Computed values

PBEsol run on AuRhSr2N (P4/mmm) finished: frequency of the lowest Γ-point optical mode (negative values denote imaginary frequencies) = 33.41 1/cm, ab-plane electron-phonon resistivity at 300 K = 20.40 μΩ-cm, c-axis resistivity due to electron-phonon scattering at 300 K = 3.239 μΩ-cm, electron-phonon coupling parameter = 0.172, electron mean free path λ (300 K) = 18.99 nm